Simulation summary

formula & space group & functional & density of states within about 0.2 eV of the Fermi level [states/eV per atom] & spin polarisation near the Fermi level [%] & largest spin moment on one atom [μB] \\
\hline
Tl2KVF6 & Fm-3m & PBEsol & 0.743 & 100 & 1.793 \\